{"compound": "InGa₂B₂As₅", "space_group": "Imm2, orthorhombic", "method": "optB88-vdW", "CBM effective mass [m₀]": 0.21}
{"compound": "CaS2", "space_group": "I4/mcm", "method": "TPSS", "CBM effective mass [m₀]": 0.55}
{"compound": "K2TlAsI6", "space_group": "R3", "method": "r²SCAN+D4", "CBM effective mass [m₀]": 0.34}
{"compound": "K₄HClBr₂", "space_group": "P2/m, monoclinic", "method": "DFT (r2SCAN)", "remark": "doubtful", "CBM effective mass [m₀]": 0.82}
{"compound": "Pb₃Sn₂S₃Se₂", "space_group": "R3m, rhombohedral", "method": "DFT (r2SCAN)", "remark": "doubtful: the gap is so narrow that the bands may be inverted", "CBM effective mass [m₀]": 0.11}
{"compound": "In₂PSb", "space_group": "I4̄2d, tetragonal", "method": "r²SCAN+rVV10", "CBM effective mass [m₀]": 0.03}
{"compound": "Hg₂BeSSe₂", "space_group": "P3m1, trigonal", "method": "HISS", "CBM effective mass [m₀]": 0.11}
{"compound": "Al2Cl2IBr3", "space_group": "P1", "method": "r²SCAN+D3(BJ)", "CBM effective mass [m₀]": 0.90}
{"compound": "HfZrPtSe₆", "space_group": "Cm, monoclinic", "method": "rVV10", "remark": "doubtful", "CBM effective mass [m₀]": 2.14}
{"compound": "MgZrIrIn", "space_group": "F4̄3m, cubic", "method": "WC", "CBM effective mass [m₀]": 1.08}
{"compound": "Tl₂TiBr₆", "space_group": "C2/m, monoclinic", "method": "DFT (r2SCAN)", "CBM effective mass [m₀]": 1.85}
{"compound": "CdSnSeTe", "space_group": "R3m", "method": "WC", "CBM effective mass [m₀]": 0.44}